Ba3Hf3Si2O13 (P-62m, No. 189) was studied in r2SCAN meta-GGA, where its magnetic moment equals 0.00 μB/atom. Ag2CdSnTe4 (I-42m, No. 121) was studied in HSE06+D3, where its magnetic moment equals 0.00 μB/atom. Within r2SCAN+U, TiW2O6 (P42/mnm, No. 136) is found to have a magnetic moment of 0.00 μB/atom. Cr3N (C2221, No. 20) was studied in r2SCAN meta-GGA, where its magnetic moment equals 0.00 μB/atom. Within r2SCAN+U, MnV2F6 (C2/m) is found to have a magnetic moment of 0.00 μB/atom. Within r2SCAN+rVV10, BeSi2CN2 (I-4m2, No. 119) is found to have a magnetic moment of 0.00 μB/atom. Sc3Ti4Ge2N10 (P-3m1, No. 164) was studied in r2SCAN meta-GGA, where its magnetic moment equals 0.00 μB/atom. Within r2SCAN+U, RbCuO2 (Pmmm, No. 47) is found to have a magnetic moment of 0.00 μB/atom.